{"formula": "ordered Na₂Mg₀.₅Hg₀.₅F₄", "sg": "P2/m", "case": "gap: G0W0", "xc": "the Bethe-Salpeter equation (on r2SCAN's bands, from G0W0's gap)", "calculated first bright exciton energy (based on the G0W0 gap) [eV]": 5.35}